| crystal | space group | functional | cell volume per atom [A^3/atom] |
|---|---|---|---|
| Al4Cu | R-3m, No. 166 | PBEsol | 15.0 |
| Ti4Ta2C5 | C2/m | PBEsol | 11.2 |